Crystal, System, Functional, Remark, Result
bare Ru(0001), "reaction Ru(tmm)(CO)3 → C7H5O3Ru* + H* (by C-H scission; Ru(tmm)(CO)3 = tricarbonyl(trimethylenemethane)ruthenium) at a full inhibitor layer of benzoic acid (bound by PhCOOH → C7H5O2* + ½ H2; 1.9 per nm²), 1.57 nm² cell, gas at 10 Pa", transition-state theory on rev-vdW-DF2//r2SCAN+rVV10, "not checked against measurements; assumes that the H is carried off; the inhibitors move aside, over an unknown barrier; with estimated vibrations", "common logarithm of the net per-site reaction rate in s⁻¹ at 150 °C, competition from other reactions ignored -17.5; common logarithm of the net per-site reaction rate in s⁻¹ at 250 °C, competition from other reactions ignored -14.4; common logarithm of the net per-site reaction rate in s⁻¹ at 350 °C, competition from other reactions ignored -12.2"
bare W(110), "reaction MoO2Br2 → MoO2Br* + Br* at a full inhibitor layer of bis(dimethylamino)dimethylsilane (bound by SiMe2(NMe2)2 → SiC4H12N* + C2H6N*; 1.3 per nm²), 1.48 nm² cell", rev-vdW-DF2//r2SCAN+rVV10, "not checked against measurements; a lower path may exist; from a constrained structure, not a true saddle; the inhibitors move aside, over an unknown barrier; the top may be a constrained point on the way into the layer", "transition-state level, with the zero of energy at the separated reactants -0.39 eV; transition-state energy difference between the inhibited and uninhibited surfaces (inhibited − uninhibited, each at its best site) 4.64 eV"
amorphous HfO2 surface with an OH density of 6.7 nm⁻², "reaction C6H4N3* + H* → benzotriazole at a full inhibitor layer of benzotriazole (bound by benzotriazole + OH* → C6H4N3* + H2O; 4.2 per nm²), in-plane cell area 1.19 nm²", transition-state theory on rev-vdW-DF2//r2SCAN+rVV10, r2SCAN+rVV10 missed its lab check on layers' densities and losses; one patch of a glass that a learned potential made; the loss may only thin the layer, "common logarithm of the net per-site reaction rate in s⁻¹ at 150 °C, competition from other reactions ignored 4.0; common logarithm of the net per-site reaction rate in s⁻¹ at 250 °C, competition from other reactions ignored 6.5; common logarithm of the net per-site reaction rate in s⁻¹ at 350 °C, competition from other reactions ignored 8.2; common logarithm of the net per-site reaction rate in s⁻¹ at 450 °C, competition from other reactions ignored 9.3"
low-cristobalite SiO2(101) carrying 4.9 surface-bound OCH3 species per nm², "reaction SiMe3(NMe2) → SiMe3* + NMe2* (opening one of the surface's Si-O bonds; SiMe3(NMe2) = (dimethylamino)trimethylsilane), in-plane cell area 1.63 nm², pressure of the gas 10 Pa", transition-state theory on rev-vdW-DF2//r2SCAN+rVV10, "this method missed its lab check on sticking probabilities; a higher saddle may lie on the way; a lower, reacted state exists; an unconfirmed saddle; from a constrained structure, not a true saddle; with estimated vibrations", "log10 k_fwd (k_fwd in s⁻¹, adsorbed reactant) at 250 °C -22.0"
"amorphous TiO2 with 4.1 OH per nm², carrying the product of O-H* + Ru(chd)(CO)3 → O-Ru(CO)3(chd·H)*", "reaction Ru(CO)3(chd·H)* + H2 → RuH(CO)3(chd·H)* + H* (with that H on an atom that held the fragment), 1.46 nm² cell, gas at 10 Pa", transition-state theory on optB88-vdW//r2SCAN+rVV10, "not checked against measurements; one patch of a glass that a learned potential made; the product can fall back, so it assumes a further step that takes 1 s; the saddle may be that of another motion; with estimated vibrations", "common logarithm of the net per-site reaction rate in s⁻¹ at 150 °C, competition from other reactions ignored -14.7; common logarithm of the net per-site reaction rate in s⁻¹ at 250 °C, competition from other reactions ignored -13.9; common logarithm of the net per-site reaction rate in s⁻¹ at 350 °C, competition from other reactions ignored -13.5; common logarithm of the net per-site reaction rate in s⁻¹ at 450 °C, competition from other reactions ignored -13.1"
bare Cu(111), "reaction SiMe2Cl2 → C2H5Cl2Si* + H* (by C-H scission; SiMe2Cl2 = dichlorodimethylsilane), 0.88 nm² cell", rev-vdW-DF2//r2SCAN+rVV10, r2SCAN+rVV10 missed its lab check on barriers, "activation barrier from the adsorbed state 1.46 eV; transition-state level, with the zero of energy at the separated reactants 1.07 eV"
clean (100)-oriented TiN surface, "reaction Mo(CO)6 → Mo(CO)5* + CO* at a full inhibitor layer of butanethiol (bound by BuSH → C4H9S* + ½ H2; 5.6 per nm²), less one molecule per cell,, in-plane cell area 1.78 nm², pressure of the gas 10 Pa", transition-state theory on r2SCAN+rVV10, "not checked against measurements; a structure isn't fully relaxed; from a constrained structure, not a true saddle; other bonds change too; the product can fall back, so it assumes a further step that takes 1 s; the reference layer relaxed to a lower form; with estimated vibrations", "common logarithm of the net per-site reaction rate in s⁻¹ at 150 °C, competition from other reactions ignored -28.5; common logarithm of the net per-site reaction rate in s⁻¹ at 250 °C, competition from other reactions ignored -24.9; common logarithm of the net per-site reaction rate in s⁻¹ at 350 °C, competition from other reactions ignored -23.4"
amorphous Al2O3 slab terminated by 7.2 F per nm², "reaction Hf(OtBu)4 → Hf(OtBu)3* + OtBu* (Hf(OtBu)4 = tetrakis(tert-butoxo)hafnium), in-plane cell area 2.22 nm², pressure of the gas 10 Pa", transition-state theory on r2SCAN+rVV10, this method missed its lab check on sticking probabilities; a higher saddle may lie on the way; an unconfirmed saddle; one patch of a glass that a learned potential made; the slab has a lower form; with estimated vibrations, log10 of the back-reaction rate constant in s⁻¹ at 250 °C -1.2; log10 of the fraction of impinging molecules that react at 250 °C 0.0